{"formula": "monoclinic hafnium(IV) oxide", "case": "lithium interstitial complexed with an aluminum-for-hafnium substitution (Li_i–Al_Hf), charge +1, spin 1/2, about C1 symmetry, nucleus: Hf with 7 O at 2.06 to 2.21 Å, 3.19 Å from the atom with the most spin", "xc": "HSE06", "net spin on the atom (in its Voronoi cell) [electrons]": -0.005, "net d spin on the atom (in its PAW sphere) [electrons]": -0.004}
{"formula": "3C-carborundum", "sg": "F-43m, No. 216", "case": "silicon vacancy complexed with a boron-for-silicon substitution (V_Si–B_Si), 3C polytype, charge -1, spin 1, about Cs symmetry, nucleus: Si with 4 C at 1.85 to 1.90 Å, 3.72 Å from the atom with the most spin, mean of 4 alike", "xc": "HSE06", "remark": "the ground state is unsure; may be spin-contaminated", "net spin on the atom (in its Voronoi cell) [electrons]": 0.009, "net s spin on the atom (in its PAW sphere) [electrons]": -0.003, "net p spin on the atom (in its PAW sphere) [electrons]": -0.007, "net d spin on the atom (in its PAW sphere) [electrons]": 0.011}
{"formula": "diamond cubic elemental silicon", "sg": "Fd-3m, No. 227", "case": "oxygen interstitial complexed with selenium on a lattice site (O_i–Se_Si), charge +1, spin 1/2, about Cs symmetry, nucleus: Si with 4 Si at 2.35 to 2.37 Å, 5.82 Å from the atom with the most spin, mean of 2 alike", "xc": "HSE06", "remark": "probably depends on the cell's size", "net spin on the atom (in its Voronoi cell) [electrons]": 0.007, "net s spin on the atom (in its PAW sphere) [electrons]": 0.002, "net p spin on the atom (in its PAW sphere) [electrons]": 0.002}